When In substituting for Sn (site 2 of 2) in Zr2Sn3S10 (P-3m1) (1 in 9) is calculated with r2SCAN+D3(BJ), the theoretical max. energy gap near EF is 1.012 eV and the theoretical E_gap (HOMO-LUMO) is 0.000 eV. When a Lu substitutional on Yb in YbBr2 (Pbcn, orthorhombic) (sublattice concentration 1/8) is calculated with HSE06 (remark: doubtful: a missing or small moment may come from starting with too little spin, or none; 4f levels left out), the theoretical max. energy gap near EF is 5.556 eV and the theoretical E_gap (HOMO-LUMO) is 0.000 eV. We ran HSE06 on a neutral S-on-Se antisite in ZrSnS3Se (Imm2, orthorhombic) (supercell of 24 atoms) and found that its theoretical max. energy gap near EF is 0.823 eV and its theoretical E_gap (HOMO-LUMO) is 0.823 eV. We ran HSE06 on P substituting for Si in hexagonal WSi2 (P6222) (1 in 18) and found that its theoretical max. energy gap near EF is 0.207 eV and its theoretical E_gap (HOMO-LUMO) is 0.000 eV. As measured, WSi2 (hexagonal, P6222) has a band gap of 0.4 eV (film, from temperature dependence of resistivity, resistivity versus temperature). We ran DD-RSH-CAM on Ag2B2MnO6 (R-3, rhombohedral) and found that its theoretical max. energy gap near EF is 2.921 eV, its theoretical E_gap (HOMO-LUMO) is 2.921 eV and its maximum spin magnetic moment on a single atom is 3.316 μB. When a neutral vacancy on the Mo sublattice in La2GeMoO8 (I-4, tetragonal) (supercell of 48 atoms) is calculated with PBEsol (remark: doubtful), the theoretical max. energy gap near EF is 1.259 eV. We ran HSE06 on a Se substitutional on P (3-fold site) in CsCdInP2 (C2/m, monoclinic) (sublattice concentration 1/12) and found that its theoretical max. energy gap near EF is 1.014 eV and its theoretical E_gap (HOMO-LUMO) is 0.000 eV. When a Ti substitutional on In in AgCd2InS4 (I-42m, tetragonal) (sublattice concentration 1/5) is calculated with HSE03, the theoretical max. energy gap near EF is 1.028 eV, the theoretical E_gap (HOMO-LUMO) is 0.753 eV, the net spin magnetic moment per cell is 1 μB and the maximum spin magnetic moment on a single atom is 0.825 μB. When a neutral vacancy on the In sublattice (site 2 of 4) in In4AlP2As3 (P1, triclinic) (supercell of 30 atoms) is calculated with HISS (remark: doubtful: the moment doesn't fit the electron count, so bands are partly filled on this k-mesh), the theoretical max. energy gap near EF is 0.387 eV, the theoretical E_gap (HOMO-LUMO) is 0.000 eV, the net spin magnetic moment per cell is 2 μB and the maximum spin magnetic moment on a single atom is 0.465 μB. When a neutral I-on-Ca antisite in CaCdI4 (C2/m, monoclinic) (supercell of 36 atoms) is calculated with r2SCAN+D3(BJ), the theoretical max. energy gap near EF is 1.296 eV and the theoretical E_gap (HOMO-LUMO) is 0.734 eV. When a C substitutional on N (4-fold site) in Li4Ca3Si2N6 (C2/m, monoclinic) (sublattice concentration 1/12) is calculated with HISS (remark: doubtful), the theoretical max. energy gap near EF is 2.053 eV. We ran DD-r2SCANH on monazite-type LaAsO4 and found that its theoretical max. energy gap near EF is 7.870 eV and its theoretical E_gap (HOMO-LUMO) is 7.870 eV.